Calculated properties

## Ni3 Ru4, (100) surface slab, roughly 8 Å in thickness, a {221} face of the cubic parent, outermost ruthenium substituted with iron
HSE06 results
remark: doubtful
work function: 4.0 eV

## 1T-CrTe2 (P-3m1), two-dimensional crystal, 1L
r2SCAN+rVV10 results
work function: 5.5 eV

## In4 Sc1 Y3, (110) surface slab, approx. thickness 10 Å, Zn instead of the outermost In
LDA results
work function: 2.8 eV

## Hf1 Nb1 S2 Te2 (P2/m), two-dimensional crystal, number of layers: 2
r2SCAN+D3(BJ) results
work function: 4.8 eV

## Al1 Pd2 Sb1 Zr2 (I-42d), (110) face, 8.8 Å slab
WC results
work function: 3.9 eV

## Ba2Pt2Al (R-3m), (11-20) surface, 4.4 Å film
r2SCAN results
work function: 2.1 eV

## Al1 Cu1 Pd1 Zn1 (F-43m), (110) face, 6.3 Å slab
r2SCAN+SOC results
remark: doubtful: the k-mesh, or the interpolation on it, may be too coarse
work function: 4.8 eV

## As1 N2 S2 Y6 (C2/m), (110) face, 5.3 Å slab
r2SCAN results
work function: 3.0 eV